Calculated properties

When the band of the torsion of OH bonded to Si (one mode per cell) at the reacting site after the step O-Ru(C5H5)* + H2O → O-Ru(OH)* + CpH (earlier: RuCp2 binds at O-H and loses Cp as CpH) on hydroxylated α-cristobalite SiO$_2$(101) (single silanols, 4.9 OH/nm²) (1.6 nm² surface cell) is calculated with r2SCAN+rVV10 (remark: the product may have lower forms), the relative weight of the specified vibration in the band is 64 %.